Crystal; Space group; System; Functional; Remark; Result
clean Al(100) surface after uptake of 6.3 F atoms/nm²; -; 1.27 nm² surface cell; r²SCAN+rVV10; "a rebuilt layer, which a real surface needn't reach; this method missed its lab check on level shifts"; "WF 5.28 eV; work function change upon surface modification 0.86 eV"
vapor-phase ligand metathesis of MoBr4 with AlH(CH3)2 giving MoHBr3 and Al(CH3)2Br; -; -; r²SCAN-D4//ωB97X-D3(BJ); not checked against measurements; heat of reaction ΔH at 298 K -48.8 kJ/mol
Hf(MeCp)2Me(OMe) adsorbed on dried amorphous SiO2, with strained, exposed Si and 1.4 free OH per nm²; -; molecular adsorption, coverage 0.69 nm⁻²; ωB97M-V//r²SCAN+rVV10; "the same calculation in r2SCAN+rVV10 missed its lab check; one small patch, and a learned potential made the glass; the surface is metastable, as it has a lower form"; adsorption energy (negative if bound) -2.40 eV
vacancy-compensated Ba-doped Hf0.25Zr0.75O2 (monoclinic, P21/c) with 6.25% Ba on cation sites and 3.12% vacancies on O sites; -; fully relaxed, single Zr23Hf7Ba2O62 SQS; r²SCAN+rVV10; not checked against measurements; "K_VRH 153 GPa; Hill average of the shear modulus, μ_H 88 GPa"
Ta2NiSe5; Cmcm; r2SCAN structure, axes a < b < c; r²SCAN + SOC + Boltzmann transport with a constant mean free path; "the same calculation in r2SCAN missed its lab check; without dispersion, so weakly bound layers or chains may lie too far apart; the mean Hall coefficient's sign depends on the scattering that is assumed; so anisotropic that a polycrystal's value can lie far from the mean"; "apparent carrier concentration from the magnitude of the mean Hall coefficient at 295 K 0.282 ×10²² cm⁻³; 295 K Hall mobility per nm of MFP 1.77 cm²/Vs"
bare copper(111); -; "reaction HfCp(NMe2)3 → Hf(C5H5)(NMe2)2* + NMe2* (HfCp(NMe2)3 = (cyclopentadienyl)tris(dimethylamido)hafnium) at a full inhibitor layer of hexafluoroacetylacetone (enol) (bound by Hhfac → C5HO2F6* + ½ H2; 2.7 per nm²), lateral cell area 1.48 nm², under 10 Pa of gas"; transition-state theory on r²SCAN+rVV10; "not checked against measurements; from a constrained structure, not a true saddle; the final products' energy is unknown; the inhibitors move aside, over an unknown barrier; with estimated vibrations"; "base-10 logarithm of the per-site net rate in s⁻¹ at 150 °C, assuming no competing reactions -29.8; base-10 logarithm of the per-site net rate in s⁻¹ at 250 °C, assuming no competing reactions -25.2; base-10 logarithm of the per-site net rate in s⁻¹ at 350 °C, assuming no competing reactions -22.0"
a (111) superlattice of perovskite SrTiO3 and BaTiO3; -; 1 and 1 cation planes in turn, stress-free, space group R3m; r²SCAN+rVV10; not checked against measurements; "effective coordination number (ECoN) of Ba 11.9; largest barium shift from the ideal position 0.07 angstrom; average Ti bond length 1.956 angstrom; length of the shortest bond to any titanium atom 1.894 angstrom; effective coordination number (ECoN) of Ti 5.6; largest titanium shift from the ideal position 0.13 angstrom"
CoAl; Pm-3m; free-standing 0.8 nm thick (110) film, 4 atomic planes, ordered array of 8.9 Cl adatoms per nm² on the upper surface, at 300 K, current flow in the [1-10] direction; r²SCAN on rescaled PBEsol geometries; "not checked against measurements; the adsorbed atoms are so close that they probably repel and overlap"; "ballistic conductance per unit width at E − E_F = -0.2 eV 4.72 G₀/nm; ballistic conductance per unit width at E − E_F = -0.1 eV 4.53 G₀/nm; ballistic conductance per unit width at E − E_F = +0.1 eV 3.49 G₀/nm; ballistic conductance per unit width at E − E_F = +0.2 eV 2.93 G₀/nm"
amorphous InGaZnO4 quenched at 3 K/ps; -; "O atom (neighbours Ga at 1.86 Å (which has 3 O), In at 2.12 Å (6 O), In at 2.16 Å (6 O), In at 2.37 Å (6 O); 2.91 Å from the defect) at an O vacancy (charge +1; the missing O was bonded to 1 In, 1 Ga and 2 Zn; nearest metals Ga at 1.9 Å, Zn at 2.0 Å, Zn at 2.3 Å, In at 2.5 Å and Zn at 3.0 Å)"; r2SCAN; "a learned potential made the glass; this form is never the stable one in HSE06"; "site-projected s spin magnetisation (PAW sphere) 0.005 electrons; on-site p spin magnetisation within the PAW radius 0.052 electrons"
clean (0001) surface of ruthenium; -; "surface Ru atom (bonded to 9 Ru, and to Hf of the adsorbate; level with the adsorbate-free surface's top heavy atom) beside intact adsorbed HfCp2Cl2, at a coverage of 0.99/nm²"; r²SCAN+rVV10; at best metastable, as a reacted form is lower; "min. Ru-Ru bond distance 2.57 angstrom; longest Ru–Ru bond length 2.73 angstrom; d(Ru–Hf_ads) 2.84 angstrom"
Si(100)-(2×1), with one OH and one H on each dimer, and every OH on the same side of the row; -; "C atom (in C5H2F6O2; bonded to 2 C and O) of reacted hexafluoroacetylacetone (enol) (inserted into a surface Si-Si bond), coverage 0.85 per nm²"; PBEsol ΔSCF on r²SCAN+rVV10 geometries; "not checked against measurements; other products may be lower; less sure, as electrons probably drifted into a level that the hole pulls down"; chemical shift in C 1s binding energy against C bonded to O and 2 C in gaseous 1,1,1,5,5,5-hexafluoro-2,4-pentanedione (bonds of 1.23, 1.43 and 1.54 Å to heavy atoms) -3.09 eV
reaction Si(CF3)F2(g) → SiF2(g) + CF3(g); -; -; r²SCAN-D4//ωB97X-D3(BJ); not checked against measurements; BDE(0 K) 1.56 eV
clean NiAl(110); -; reaction aniline → NHPh* + H* (by N-H scission), 0.92 nm² supercell; rev-vdW-DF2//r²SCAN+rVV10; not checked against measurements; ΔE_r for forming the adsorbed products from the non-interacting reactants -0.75 eV
β-Ga2O3(-201) slab in vacuum (6 cation layers, bulk space group C2/m); -; indexed on a 12.2 × 3.0 × 5.8 Å cell, 2×1 cell, with 1 × (O replaced by 2 F) on each face per 45 Å² cell; r²SCAN+rVV10; not checked against measurements; "(d_1,2 − d_bulk)/d_bulk for cation planes numbered from the surface (mean over both sides of the slab) -8.6 %; (d_2,3 − d_bulk)/d_bulk for cation planes numbered from the surface (mean over both sides of the slab) 1.4 %; (d_3,4 − d_bulk)/d_bulk for cation planes numbered from the surface (mean over both sides of the slab) 1.1 %"
4H-SiC; -; Ru substituting for C (Ru_{C}), polytype 4H, cubic (k) C lattice site, charge state 0; r2SCAN; -; "on-site force constant of Ru along the softest direction 27.5 eV/Å²; middle eigenvalue of the on-site force-constant matrix of Ru 27.5 eV/Å²; on-site force constant of Ru along the stiffest direction 28.4 eV/Å²"
reaction Hacac* → acac* + H* on Ni/Si-terminated NiSi(111); -; Hacac: acetylacetone (enol), acac: acetylacetonate; rev-vdW-DF2; this method missed its lab check; "activation energy (E_a) relative to the adsorbed reactant state 0.32 eV; E_TS − E(gas-phase reactant) -1.40 eV"
Si2H6(g) + e⁻ → SiH3⁻(g) + SiH3(g); -; -; B2GP-PLYP-D3(BJ)//ωB97X-D3(BJ); not checked against measurements; thermodynamic threshold energy at 0 K 1.96 eV
blue gold (AuIn2); -; monocrystalline, zero surface specularity, mean over crystallographic orientations; PBEsol + a Boltzmann size-effect model; "not checked against measurements; its bulk resistivity comes from a calculation that missed its lab check"; "resistivity at 295 K for a film thickness of 5 nm 18.0 uOhm cm; resistivity at 295 K for a film thickness of 10 nm 13.1 uOhm cm; resistivity at 295 K for a film thickness of 20 nm 10.3 uOhm cm; resistivity at 295 K for a film thickness of 50 nm 8.59 uOhm cm"
rhodium incorporated at one Si lattice site 4.4 Å beneath the Si-terminated (112) surface of MoSi2 (tetragonal); -; -; BEEF-vdW on rescaled rev-vdW-DF2 geometries; the same calculation in rev-vdW-DF2 missed its lab check on pure metals; E_sub (Rh replacing Si, solid Rh and Si as references) 2.37 eV
NbCl5 adsorbate on NbSi2(10-12), Si-terminated; -; -; r²SCAN+rVV10//rev-vdW-DF2; the same calculation in rev-vdW-DF2 missed its lab check; "adsorption energy E_ads (negative = bound) -2.65 eV; formation energy relative to Nb(s), HCl(g) and H2(g) -6.39 eV"
In-Ga-Zn oxide (amorphous, 2:1:2 metal atomic ratio); -; "O atom (bonded to 1 In, 1 Ga and 1 Zn; 3.54 Å from the defect) at interstitial H (charge -1; as H on metal; nearest metals Zn at 1.7 Å, In at 1.8 Å, In at 2.4 Å, In at 3.1 Å and Zn at 3.6 Å)"; LAK on r²SCAN geometries; "such values missed their lab check; a learned potential made the glass; usually not the lowest form at this charge"; oxygen-17 quadrupolar coupling C_Q 4.87 MHz
Cl⁻ + SbCl⁺ ion-pair channel of gas-phase SbCl2 under electron impact; -; -; B2GP-PLYP-D3(BJ)//ωB97X-D3(BJ); not checked against measurements; thermodynamic threshold energy at 0 K 8.00 eV
substrate-free 1L 2H-MoS2 with one S adatom; -; -; r²SCAN+rVV10; not checked against measurements; binding energy of the free neutral atom to the sheet (positive if bound) 2.03 eV
wurtzite GaN; P63mc; Li on Ga's site; r2SCAN; this charge state isn't settled; Q_Bader(Li), q = 0 0.88 e